Crystal & Space group & System & Method & Result \\
\hline
In4AlPAs4 & I-4m2 & - & HSE06 & atomic volume 26.7 Å³/atom \\
PbTe2(001) surface & Pnnm & 9.5 Å thick & PBEsol & CBM depth below vacuum 3.97 eV \\
Sr2CuGe2O7(100) surface & P-421m & 4.1 Å thick & PET-OMat-S (machine-learned potential) & specific surface energy 0.76 J m-2 \\
Sc4AlInN6 & Cmmm & - & PET-OMat-S+D3(BJ) (machine-learned potential) & enthalpy of formation -1.54 eV atom⁻¹ \\